Compound & Space group & System & Functional & Remark & Complex binding energy for (La_Hf–Mg_Hf)^× formed from La_Hf^× + Mg_Hf^× (> 0 is attractive) [eV] \\
\hline
monoclinic HfO2 & P21/c & La on Hf's site next to Mg on Hf's site & HSE06 & the host may rearrange around La_Hf–Mg_Hf(0) & 1.11 \\